Computed values

Compound  System  Method  Remark  Infrared intensity (per cell, field normal to the surface) [km/mol]
hydroxylated (101) face of α-cristobalite SiO2 with 4.9 OH nm⁻² present as single silanols  band of the Si-O stretch of O bonded to Hf and Si (mixed with the motion of the slab's own bonds; one mode per cell) at the reacting site after the step O-H* + Hf(MeCp)2Me(OMe) → O-Hf(MeCp)2(OMe)* + CH4, cell area 1.6 nm²  GGA-PBEsol  not checked against measurements; the product may have lower forms  240